When 4H SiC(11-20) on Pmc21 AlGaN2(100) [wurtzite (11-20)], fit 2 is calculated with r²SCAN+rVV10, the W_sep is 4.53 J m-2, the shortest nearest-neighbour distance across the interface is 1.78 Å and the interfacial dipole energy is 1.16 eV.

We ran DFT (r2SCAN) on tetragonal ScCu₂Zn₄ (space group I4/mmm) and found that its formation energy is -0.24 eV atom⁻¹.

We ran r²SCAN+rVV10 with HSE06 band edges on a Zr (0001) (P6₃/mmc)/AgInSe₂ (110) (I-42d) Schottky contact (remark: this method failed a lab check: a barrier's change between two metals on one substrate) and found that its n-type Schottky barrier height is -0.309 eV and its p-type Schottky barrier height is 1.19 eV.

When a bilayer with GaGeTe on top of PdS₂ is calculated with r²SCAN+rVV10, the interfacial binding energy (Eb) is 13.8 meV Å⁻², the van der Waals gap is 3.49 Å and the interface dipole potential step is -0.0401 eV.